{"compound": "an interstitial H2 molecule in amorphous In-Ga-Zn oxide (In:Ga:Zn = 1:1:4)", "system": "mean over sites beside voids", "method": "DD-PBE0", "remark": "a learned potential made the glass; not checked against measurements", "lowest single-step barrier for H2 → M–H + OH (q = 0) [eV]": 0.42, "lowest single-hop migration barrier of H2 in charge state 0 [eV]": 0.87}
{"compound": "interstitial H in amorphous In-Zn oxide (In:Zn = 2:1)", "system": "mean over 8 sites with 3 In around the hydroxyl's O", "method": "HSE06", "remark": "a learned potential made the glass; not checked against measurements", "smallest single-jump barrier for the proton to move to another O, charge +1 [eV]": 0.73}
{"compound": "H_O in a-InGaO (In:Ga = 3:1)", "system": "mean over 3 sites in a 1 In + 2 Ga environment", "method": "HSE06", "remark": "a learned potential made the glass; not checked against measurements; in r2SCAN it would probably ionise first at some sites", "lowest single-hop barrier from metal-bound H to hydroxyl, charge state +1 [eV]": 1.01, "lowest saddle-point energy relative to the initial site for one H hop between metals, q = +1 [eV]": 1.12}
{"compound": "two-H O-vacancy complex in a-InGaZnO4 cooled at 270×10¹² K s⁻¹", "system": "site-averaged", "method": "HISS", "remark": "a learned potential made the glass; not checked against measurements; a larger cell would probably lower r2SCAN's barrier at some sites", "lowest activation energy Ea for forming H2 from two metal–hydrogen bonds in one step (charge 0) [eV]": 1.94}
{"compound": "H_O (one H on an O site) in amorphous In-Ga-Zn oxide with In:Ga:Zn = 4:1:1", "system": "site-averaged", "method": "HSE06 (relaxed in HSE06)", "remark": "a learned potential made the glass; not checked against measurements; in r2SCAN it would probably ionise first at some sites", "lowest single-hop barrier from metal-bound H to hydroxyl, charge state +1 [eV]": 1.22, "lowest saddle-point energy relative to the initial site for one H hop between metals, q = +1 [eV]": 1.58}
{"compound": "hydrogen interstitial (H_i) in a-In-Ga-Zn-O with In:Ga:Zn = 2:2:1", "system": "mean over 3 sites with 2 Ga around the hydroxyl's O", "method": "HSE06", "remark": "a learned potential made the glass; not checked against measurements", "smallest single-jump barrier for the proton to move to another O, charge +1 [eV]": 0.70}
{"compound": "H at an interstitial site in amorphous Ga-Zn oxide (Ga:Zn = 2:1 at. ratio)", "system": "site-averaged (n = 8), hydroxyl O bound to 1 Ga and 2 Zn", "method": "HSE06", "remark": "a learned potential made the glass; not checked against measurements", "smallest single-jump barrier for the proton to move to another O, charge +1 [eV]": 0.53}
{"compound": "interstitial H in amorphous In-Zn oxide (In:Zn = 1:1)", "system": "mean over sites", "method": "HSE06 (relaxed in HSE06)", "remark": "a learned potential made the glass; not checked against measurements; only 6 of 28 sites gave a value; in r2SCAN it would probably ionise first at some sites; a larger cell would probably lower r2SCAN's barrier at most sites", "lowest single-hop barrier from metal-bound H to hydroxyl, charge state -1 [eV]": 0.89}
{"compound": "an interstitial H2 molecule in amorphous In-Ga-Zn oxide (In:Ga:Zn = 2:1:3)", "system": "mean over sites beside voids", "method": "HSE06", "remark": "a learned potential made the glass; not checked against measurements", "lowest single-step barrier for H2 → M–H + OH (q = 0) [eV]": 0.50, "lowest single-hop migration barrier of H2 in charge state 0 [eV]": 1.03}
{"compound": "hydrogen interstitial (H_i) in a-In-Ga-Zn-O with In:Ga:Zn = 2:1:2", "system": "site-averaged", "method": "HSE06 (relaxed in HSE06)", "remark": "a learned potential made the glass; not checked against measurements", "smallest single-jump barrier for the proton to move to another O, charge +1 [eV]": 0.79}
{"compound": "an O vacancy holding one H in amorphous In-Ga-Zn oxide (In:Ga:Zn = 5:1:3)", "system": "mean over sites", "method": "HSE06", "remark": "a learned potential made the glass; not checked against measurements; in r2SCAN it would probably ionise first at some sites", "lowest saddle-point energy relative to the initial site for one H hop between metals, q = +1 [eV]": 1.79, "lowest single-hop barrier from metal-bound H to hydroxyl, charge state +1 [eV]": 1.31}
{"compound": "doubly H-occupied O vacancy in amorphous In2O3", "system": "site-averaged", "method": "r2SCAN", "remark": "a learned potential made the glass; not checked against measurements; in r2SCAN it would probably ionise first at some sites", "lowest single-step Ea (2 M–H → M–H + O–H, q = 0) [eV]": 1.20, "lowest saddle-point energy relative to the initial site for one H hop between metals, q = 0 [eV]": 0.72}